Simulation summary

zinc-blende GaAs (F-43m), interstitial As, charge 0, spin 1/2, about Cs symmetry, nucleus: As with 4 Ga at 2.42 to 2.46 Å, 4.03 Å from the atom with the most spin, mean of 2 alike
functional: r2SCAN on HSE06 geometries
remark: the isotropic part lacks core polarization; in a test radical the isotropic part was over 25% off the all-electron value
⁷⁵As isotropic hfcc: 34.6 MHz
⁷⁵As anisotropic hyperfine constant b (A∥ = a + 2b): 3.93 MHz

low quartz (silica), As–Al defect pair (As_Si–Al_Si), charge -1, spin 1/2, about C1 symmetry, nucleus: As with 4 O at 1.69 to 1.85 Å, part of the defect and with the most spin
functional: r2SCAN on HSE06 geometries
remark: this charge is never the stable one; the isotropic part lacks core polarization; in a test radical the isotropic part was over 25% off the all-electron value
⁷⁵As isotropic hfcc: 3925 MHz
⁷⁵As anisotropic hyperfine constant b (A∥ = a + 2b): 89.4 MHz